DFT results

At the r²SCAN on r²SCAN+rVV10 geometries level, intact adsorbed O3 on fluorinated monoclinic HfO2(001) surface with 7.6 bridging F atoms per nm² (adsorbed at an areal density of 0.95/nm²) (remark: one of several forms of this termination; the surface is metastable, as it has a lower form) shows an adsorption-induced vacuum level shift ΔE_vac (relative to the surface without adsorbate) of -0.37 eV.